First-principles data

## CsGaS2-mC16 [C2/c], (001) surface, 13.8 Å film
DFT-PBE results
CBM depth below vacuum: 2.59 eV

## orthorhombic CoNi2Si6 [#71]
r2SCAN+rVV10 results
formation enthalpy: -0.43 eV per atom

## tetragonal barium titanium oxide, neutral Ti-site vacancy (V_Ti), 30-site supercell, all Δμ = 0 relative to the elemental phases
revPBE results
remark: doubtful: it includes the strain energy of another functional's geometry
ΔEf: 13.58 eV

## B4N3P [R-3m], sheet, 1 layer
r2SCAN+D3(BJ) results
remark: doubtful
CBM depth below vacuum: 2.37 eV

## hexagonal MoS4Ta [#187], neutral Ta-site vacancy (V_Ta), 24-site supercell, all Δμ = 0 relative to the elemental phases
DFT-PBEsol results
remark: doubtful: it includes the strain energy of another functional's geometry
ΔEf: 5.65 eV

## tetragonal HfO6Sr2Zr [#87]
DFT-PBEsol results
remark: doubtful: the cell and its end members may not have kept one structure
formation energy referenced to the I4/mcm phases of SrHfO3 and SrZrO3: 0.159 meV atom⁻¹

## TaNiAl2 [I-4m2], (100) surface, 9.4 Å film
DFT-PBE results
D(E) averaged from about 0.2 eV below to about 0.2 eV above EF: 0.709 states/eV per atom

## orthorhombic distrontium germanide(010) surface [#62], t_film = 7.7 Å
revPBE+D3 results
work function φ: 1.68 eV

## orthorhombic S3TeVW [#31]
PBE+D3(BJ) results
volume per atom: 18.7 Å3/atom

## Al4P2AsSb [Cm], (010) surface, 8.1 Å film
PET-OMAD-S+D3(BJ) (machine-learned potential) results
E_surf: 1.01 J/m^2

## GeS2Se4Sn2, neutral Ge-on-Sn antisite defect (Ge_Sn) (next to 3 S and 3 Se) in a sheet, 27-site supercell, all Δμ = 0 relative to the elemental phases
DFT-PBEsol results
remark: doubtful
ΔEf: 0.62 eV

## stishovite (SiO2) [P42/mnm], (100) surface, 8.4 Å film
DFT-PBEsol results
ionisation energy: 8.65 eV
measured: SiO2 (amorphous): ionisation energy 9.4 eV